First-principles data

formula, symmetry, system, method, remark, result
gaseous Mo(OMe)4⁻, -, "quartet, anion of: tetramethoxomolybdenum", ωB97X-D3(BJ), a ground state's spin is unsure, Mo(center)–O(ligand) distance 1.993 Å; narrowest O–Mo–O angle 90 degrees; maximum O-Mo-O angle 180 degrees
gaseous MoOCl(NMe2), -, name: chloro(dimethylamido)oxomolybdenum, ωB97X-D3(BJ), a ground state's spin is unsure, Mo-O internuclear distance 1.659 Å; Mo-Cl internuclear distance 2.302 Å; Mo-N internuclear distance 1.925 Å; Cl–Mo–N angle 114 degrees; Cl–Mo–O angle 120 degrees; N–Mo–O angle 123 degrees
gaseous Mo(O2CH)3, -, name: tris(formato)molybdenum, ωB97X-D3(BJ), -, Mo(center)–O(ligand) distance 2.141 Å; narrowest O–Mo–O angle 61 degrees; maximum O-Mo-O angle 163 degrees
the gas-phase reaction MoOCl4 + Si(OH)(OSiH3)3 → MoO(OH)Cl3 + SiCl(OSiH3)3, -, second reactant: a molecular model of a lone silanol; surface modeled: silica, ωB97X-D3(BJ), -, distance between the newly bonded Mo and O atoms in the first product 1.85 Å; Mo–O Mayer bond order in the first product (new bond) 1.13; first product's Hirshfeld charge on molybdenum 0.88 e; length of the new silicon–chlorine bond in the second reaction product 2.06 Å; MBO of the newly formed Si–Cl bond in product 2 1.12; Hirshfeld charge of the reaction-site Si atom in the second product 0.57 e
gas-phase reaction MoH2Cp2 + B(OH)(OSiH3)2 → MoH(OB(OSiH3)2)Cp2 + H2, -, second reactant: a molecular model of boron's hydroxyl; surface modeled: silica, ωB97X-D3(BJ), -, distance between the newly bonded Mo and O atoms in the first product 2.08 Å; Mo–O Mayer bond order in the first product (new bond) 0.52; first product's Hirshfeld charge on molybdenum 0.51 e; internuclear distance R(H–H) of the bond created in the second product 0.76 Å; Mayer bond order of the new H-H bond in the second product 1.00
copper, "Fm-3m, No. 225", "interstitial O paired with Mo substituting for Cu, 108-atom host supercell", r2SCAN, -, Mo–O interatomic distance (most energetically favourable geometry identified) 1.91 Å
the intermediate in the aqueous cleavage of the Mo-O bond of MoO2(OH)-OMoO2OH (a cluster model of MoO3) by H3PO4, -, "3 further explicit waters, etchant at 1 mol/L, a path on which the metal first binds the new group; at this point: with the bond whole and a new group other than water on the metal", B3LYP-D4/C-PCM, -, Mo–O(leaving group) distance 1.841 Å
the gas-phase reaction MoOF4 + Si(OOH)(OSiH3)3 → MoO(OOSi(OSiH3)3)F3 + HF, -, second reactant: a molecular model of a hydroperoxide; surface modeled: silica, ωB97X-D3(BJ), "the new group bends back onto the metal, which a surface may not allow", distance between the newly bonded Mo and O atoms in the first product 1.93 Å; Mo–O Mayer bond order in the first product (new bond) 0.85; first product's Hirshfeld charge on molybdenum 1.00 e
gaseous MoO2(NMe2)2, -, -, PBE0-D3(BJ), -, Mo-O internuclear separation (center-ligand) 1.690 Å; Mo-N internuclear separation (center-ligand) 1.933 Å; IAO net atomic charge on the central molybdenum atom 1.66 e; atoms-in-molecules (AIM) charge of the central Mo atom 2.54 e
gaseous MoOCl3⁻, -, "triplet, anion of: trichlorooxomolybdenum", ωB97X-D3(BJ), -, Mo-O internuclear distance 1.667 Å; Mo(center)–Cl(ligand) distance 2.357 Å; ∠Cl–Mo–Cl 103 degrees; Cl–Mo–O angle 115 degrees
gas-phase protolysis Mo(CH2CHCH2)Cp(CO)2 + CH3OH → Mo(CH2CHCH2)(CH3O)(CO)2 + CpH, -, -, ωB97X-D3(BJ), -, distance between the newly bonded Mo and O atoms in the first product 1.88 Å; Mo–O Mayer bond order in the first product (new bond) 0.88; first product's Hirshfeld charge on molybdenum 0.54 e; length of the new hydrogen–carbon bond in the second reaction product 1.11 Å; MBO of the newly formed H–C bond in product 2 0.92
gas-phase protolytic ligand exchange between MoF₆ and CH₃CH(CH₃)OH forming Mo(CH₃CH(CH₃)O)F₅ and HF, -, -, ωB97X-D3(BJ), -, distance between the newly bonded Mo and O atoms in the first product 1.78 Å; Mo–O Mayer bond order in the first product (new bond) 1.19; first product's Hirshfeld charge on molybdenum 1.08 e; length of the new hydrogen–fluorine bond in the second reaction product 0.93 Å; MBO of the newly formed H–F bond in product 2 0.97
gaseous MoO(NMe2)⁻, -, "triplet, anion of: (dimethylamido)oxomolybdenum", ωB97X-D3(BJ), -, Mo-O internuclear distance 1.699 Å; Mo-N internuclear distance 1.987 Å; N–Mo–O angle 133 degrees
gaseous Mo(dmae)2⁺, -, "quartet, cation of: bis(2-dimethylaminoethoxo)molybdenum", ωB97X-D3(BJ), -, Mo(center)–O(ligand) distance 1.897 Å; Mo(center)–N(ligand) distance 2.217 Å; ∠N–Mo–N 173 degrees; minimum N-Mo-O angle 81 degrees; ∠(N–Mo–O)_max 96 degrees; ∠O–Mo–O 140 degrees
gaseous Mo(O2CH)⁺, -, "quintet, cation of: (formato)molybdenum", ωB97X-D3(BJ), -, Mo(center)–O(ligand) distance 2.048 Å; ∠O–Mo–O 64 degrees
gaseous Mo(OtBu)6, -, -, PBE0-D3(BJ), -, Mo-O internuclear separation (center-ligand) 1.890 Å; IAO net atomic charge on the central molybdenum atom 1.90 e; atoms-in-molecules (AIM) charge of the central Mo atom 2.99 e
"first TS of Mo-O cleavage (MoO₃ cluster model MoO₂(OH)-OMoO₂OH, etching species F⁻, aqueous)", -, "3 further explicit waters, etchant at 1 mol/L, a path on which the metal first binds the new group; at this point: Mo-F forms and H transfer", B3LYP-D4/C-PCM, -, Mo–O(leaving group) distance 1.887 Å; imag. freq. (abs. value) 304 cm-1; internuclear distance of the nascent Mo–F bond 2.510 Å; angle between the forming bond and the leaving-group bond 75 degrees
gaseous MoO2Cl2⁻, -, "doublet, anion of: dichlorodioxomolybdenum", ωB97X-D3(BJ), -, Mo(center)–O(ligand) distance 1.700 Å; Mo(center)–Cl(ligand) distance 2.354 Å; ∠Cl–Mo–Cl 95 degrees; Cl–Mo–O angle 111 degrees; ∠O–Mo–O 117 degrees
gaseous MoO⁻, -, "quartet, anion of: molybdenum monoxide", ωB97X-D3(BJ), a ground state's spin is unsure, Mo-O internuclear distance 1.698 Å
gaseous MoO2HI, -, -, PBE0-D3(BJ), -, Mo-O internuclear separation (center-ligand) 1.662 Å; Mo-H internuclear separation (center-ligand) 1.707 Å; Mo-I internuclear separation (center-ligand) 2.597 Å; IAO net atomic charge on the central molybdenum atom 1.41 e; atoms-in-molecules (AIM) charge of the central Mo atom 2.24 e
transition state in the aqueous cleavage of the Mo-O bond of MoO2(OH)-OMoO2OH (a cluster model of MoO3) by water (helped by NH3), -, "3 further explicit waters, etchant at 1 mol/L, hydrolysis; at this point: Mo-O breaks and H transfer", B3LYP-D4/C-PCM, -, Mo–O(leaving group) distance 2.589 Å; imag. freq. (abs. value) 675 cm-1